compound & space group & system & functional & remark & result \\
\hline
amorphous oxide with a metal composition of In:Ga:Zn = 4:1:1 & - & hydroxyl's O at interstitial H (charge +1) & HSE06 ΔSCF on r2SCAN geometries & a learned potential made the glass; without the cell's charged background, about 0.2 eV higher per unit of positive charge; some sites aren't minima in HSE06; some sites include a lasting rearrangement of the glass & ΔE_B(O 1s) relative to the O average in the defect-free film (mean of 16 sites) 1.54 eV; O 1s core-level shift (CLS) from the mean O 1s BE of the defect-free film, minimum across 16 sites 0.90 eV; O 1s BE shift vs. the defect-free film's O mean (highest of 16 sites) 2.39 eV; O 1s ⟨ΔE_b⟩ over the 3 sites with bonds to 2 In (zero at the mean O binding energy of the film without defects) 1.15 eV; ΔE_B(O 1s) averaged over the 5 sites with a first coordination shell of 2 In and 1 Zn, measured from the mean O value in the film without defects 1.56 eV; O 1s ⟨ΔE_b⟩ over the 5 sites with bonds to 3 In (zero at the mean O binding energy of the film without defects) 1.74 eV \\
c-In₂O₃ & - & gallium-on-indium substitution (GaIn), In site with S₆ symmetry, charge state +2, free-carrier scattering neglected, defect concentration 1 × 10²⁰ cm⁻³ & r2SCAN + T-matrix and Boltzmann transport & this method missed its lab check on dopants that give free carriers; the defect's scattering is probably a little low; rough, as an atom is too loosely held to be harmonic & mean defect-induced phonon scattering rate at 0.5 THz 0.21 ns⁻¹; mean defect-induced phonon scattering rate at 1 THz 4.0 ns⁻¹; mean defect-induced phonon scattering rate at 1.5 THz 31 ns⁻¹; mean defect-induced phonon scattering rate at 2 THz 97 ns⁻¹; mean defect-induced phonon scattering rate at 3 THz 120 ns⁻¹; mean defect-induced phonon scattering rate at 4 THz 110 ns⁻¹ \\
bare Pt(111) surface & - & one impact of a neutral 6.8 eV Xe atom, 45° off-normal incidence, aimed along a line 0.92 Å from one top-layer Pt atom and 1.05 Å from another, substrate temperature 0 K, depths relative to the highest substrate atom, negative above it & r2SCAN molecular dynamics & one trajectory, not a mean & ΔPE at 357.1 fs 1.32 eV \\
β-Si3N4(0001) with 6.0 OH and 6.0 NH per nm² & - & etch step (*N)2(*NH)SiF + HF(g) + NH3(g) → (*N)(*NH)SiF2 + *NH + NH3(g) (HF breaking the Si-N back bond (to *N), with NH3 as the proton's relay), 1.50 nm² cell & transition-state theory on HSE06-D3(BJ)//r2SCAN+rVV10 with a CCSD(T) cluster correction & r2SCAN+rVV10 missed its lab check on barriers; the products lie above the transition state; the surface is metastable, as it has a lower form & log10 of the rate constant in s⁻¹ for reaction from the adsorbed state at 25 °C -6.7; log10 of the rate constant in s⁻¹ for reaction from the adsorbed state at 250 °C 1.5; log10 of the rate constant in s⁻¹ for reaction from the adsorbed state at 600 °C 6.0 \\
Si & - & iodine at a substitutional site (ISi), +1 charge state, 1 × 10²⁰ defects per cm³, at 300 K within the relaxation time approximation, excluding scattering by free carriers & HSE06 (partly with r2SCAN force constants) + T-matrix and Boltzmann transport & the same calculation in r2SCAN missed its lab check on dopants that give free carriers; rough, as its electronic state depends on the k-points & vibrational frequency below which modes carry 50% of the phonon heat flux 1.5 THz; phonon mean free path ℓ at which the normalised accumulated κ is 50% 540 nm \\
(221) twin boundary in NiSi with the MnP structure & - & - & RPBE & not checked against measurements; a lower structure may exist & GBE (grain boundary energy) 0.964 J/m² \\
gas-phase reaction [WBr5]2 → 2 WBr5 & - & - & a collision-limit estimate on PBE0-D3(BJ) & not checked against measurements; a ground state's spin is unsure; spin-orbit coupling is treated only roughly & upper bound on log10(k∞/s⁻¹) at 200 °C 12.7 \\
4H-SiC & P6₃mc, No. 186 & calcium-on-carbon substitution (CaC), Wyckoff site 2b, CN = 4 (Si), d_avg = 1.88 Å, elemental reservoirs & rev-vdW-DF2 with HSE06 band edges & not converged with the cell's size; not checked against measurements & formation energy with the Fermi level at midgap 9.51 eV; energetically most favorable charge state, Fermi level halfway between VBM and CBM 2 e \\
Br₂ adsorption complex on clean Co(0001) & - & coverage 1.19 per nm², reacted: split into 2 × Br (on Co), 1 Br-Br bond opened & r2SCAN+rVV10 & - & net Bader charge on the adsorbate's original atoms -0.92 e; Φ(with adsorbate) − Φ(without adsorbate) -0.21 eV; adsorbate magnetic moment, Hirshfeld spin analysis, magnitude 0.17 μ_B \\
hydroxylated (101) surface of α-cristobalite SiO₂, 4.9 OH nm⁻², all single silanols & - & reaction O-HfBr3* + NH3 → O-HfBr2(NH2)* + HBr (co-reactant's ligand exchange; following O-H* + HfBr4 → O-HfBr3* + HBr; the grafted Hf is bonded to one O and one OH of the surface), lateral cell area of 1.63 nm² & r2SCAN+rVV10 & not checked against measurements & binding energy before reaction (negative if bound) -1.24 eV; reaction energy with both reactants and products at infinite separation 0.93 eV; energy of the separated products relative to the separated reactants, at the best site found 0.81 eV; reaction energy from separated reactants to adsorbed products, before desorption 0.39 eV; desorption energy of the gaseous product 0.54 eV \\
single gas-phase pair of neutral Mg and As atoms & - & b = 0 trajectory on the lowest electronic state found, as a function of relative translational energy & scalar-relativistic LDA & not checked against measurements & distance of closest approach r_0 at E = 1000 eV 0.4605 Å; distance of closest approach r_0 at E = 3000 eV 0.3049 Å \\
interstitial hydrogen in amorphous indium gallium oxide (In:Ga = 1:2) & - & 180-atom cell, configuration 2 & HISS + transition-state theory with r2SCAN prefactors & a learned potential made the glass; the activation energy is too high, to judge by measurements & activation energy for defect diffusion (charge +1, 100–400 °C) 1.45 eV; Arrhenius pre-exponential of the diffusivity as log10(D_0 in cm²/s), q = +1, T = 100–400 °C -0.6 \\